Calculated properties

Ag₃Y₅ [P4/mmm, tetragonal] was studied in DFT-r2SCAN, where its closest Y–Ag contact distance equals 3.12 Å.

Within DFT-HSE06, PbBi2Te2S2 [R-3m] is found to have a calculated electronic band gap of 0.82 eV.

Within DFT-r2SCAN, PtTiZn [P-62m, hexagonal] is found to have a titanium 3d occupation number per atom of 3.0, a band center ε_3d − EF of occupied Ti states of -1.89 eV, a platinum 5d occupation number per atom of 9.0, a band center ε_5d − EF of occupied Pt states of -3.99 eV, a zinc 3d occupation number per atom of 9.9 and a band center ε_3d − EF of occupied Zn states of -7.33 eV.

Ag₂ScZr [P4mm, tetragonal] was studied in DFT-r2SCAN, where its average Bader charge of Sc equals 1.31 e, its average Bader charge of Zr equals 0.29 e and its average Bader charge of Ag equals -0.80 e.

As₄KN₃O₆ [P6/mmm, hexagonal] was studied in DFT-r2SCAN, where its volume equals 16.2 Å3/atom.

AuGe(PO4)2 [C2/m] was studied in DFT-r2SCAN, where its average Bader volume per Au atom equals 20.2 Å3, its average Bader volume per Ge atom equals 5.7 Å3, its average Bader volume per P atom equals 2.8 Å3 and its average Bader volume per O atom equals 13.9 Å3.

Within DFT-r2SCAN, Ag₆Ca₅In [Immm, orthorhombic] is found to have a plasma frequency ωp of 4.02 eV, a vF,rms of 5.27 ×10⁵ m/s, a product of resistivity and mean free path of 18.0 ×10⁻¹⁶ Ω m², a plasma frequency along the direction where it is lowest of 3.66 eV, a max. plasma freq. of 4.61 eV and a figure of merit ρλ along the optimal transport axis of 13.8 ×10⁻¹⁶ Ω m².

As₂K₄PdPt [C2/m, monoclinic] was studied in r2SCAN+rVV10, where its Pd magnetic moment equals 0.10 μ_B, its Pt magnetic moment equals 0.22 μ_B and its As magnetic moment equals 0.11 μ_B.